Calculated properties

Mn4SiO10 (P-42_1m, tetragonal) by r2SCAN -> highest magnetic moment on any atom 2.40 μB, Js 0.00 T, energetic preference for ferromagnetism over the lowest-lying alternative ordering -55 meV per magnetic atom
Li2FeF4 (C2, monoclinic) by r²SCAN+U -> highest magnetic moment on any atom 3.44 μB, Js 0.00 T, energetic preference for ferromagnetism over the lowest-lying alternative ordering -3 meV per magnetic atom
Sr3Fe2B4C4AsP (Aea2) by r2SCAN -> highest magnetic moment on any atom 2.68 μB, Js 0.00 T, modulus of the electron spin polarization P(EF) 0.00 %, energetic preference for ferromagnetism over the lowest-lying alternative ordering -277.5 meV per magnetic atom
CaVC (P1, triclinic) by r2SCAN (remark: the magnetic order is undecided) -> highest magnetic moment on any atom 0.06 μB, Js 0.00 T, modulus of the electron spin polarization P(EF) 1 %
Cu3ZnO4 (P-43n, cubic) by r²SCAN+rVV10 -> highest magnetic moment on any atom 0.57 μB, Js 0.00 T, energetic preference for ferromagnetism over the lowest-lying alternative ordering -31 meV per magnetic atom
CaAgSe2 (Fd-3m) by r2SCAN -> highest magnetic moment on any atom 0.19 μB, Js 0.08 T, modulus of the electron spin polarization P(EF) 62 %, energetic preference for ferromagnetism over the lowest-lying alternative ordering 10 meV per magnetic atom
FePdSbO5 (P-1, triclinic) by r²SCAN+U+rVV10 (remark: the magnetic order is undecided) -> highest magnetic moment on any atom 4.02 μB, Js 0.00 T, modulus of the electron spin polarization P(EF) 0.00 %, energetic preference for ferromagnetism over the lowest-lying alternative ordering -58.3 meV per magnetic atom
Li17Mg5Mn4N16 (P1) by r²SCANh (remark: the magnetic order is undecided) -> highest magnetic moment on any atom 1.58 μB, Js 0.19 T, energetic preference for ferromagnetism over the lowest-lying alternative ordering 3 meV per magnetic atom
Y2ZnNiSe5 (Cm) by r²SCAN+rVV10 (remark: the magnetic order is undecided) -> highest magnetic moment on any atom 1.25 μB, Js 0.03 T, modulus of the electron spin polarization P(EF) 22 %, energetic preference for ferromagnetism over the lowest-lying alternative ordering -72 meV per magnetic atom
Ni2InAlO5 (C2, monoclinic) by r²SCAN+U -> highest magnetic moment on any atom 1.71 μB, Js 0.00 T, energetic preference for ferromagnetism over the lowest-lying alternative ordering -50 meV per magnetic atom
Sr2Fe3PoO6 (I-42m, tetragonal) by r2SCAN -> highest magnetic moment on any atom 3.48 μB, Js 0.00 T, energetic preference for ferromagnetism over the lowest-lying alternative ordering -474 meV per magnetic atom
FeCo2Al8 (Immm) by r2SCAN -> highest magnetic moment on any atom 1.73 μB, Js 0.00 T, modulus of the electron spin polarization P(EF) 0.00 %, energetic preference for ferromagnetism over the lowest-lying alternative ordering -69 meV per magnetic atom